First-principles data

We ran rev-vdW-DF2 on a sheet of Janus SnSSe (number of layers: 5) (remark: doubtful: the gap is so narrow that the bands may be inverted) and found that its electron effective mass is 0.37 m₀.
We ran HSE12s on the (010) surface of Y6PtZn5 (Cmmm) (7.4 Å film) and found that its DOS within ~0.2 eV of EF is 0.775 states/eV per atom.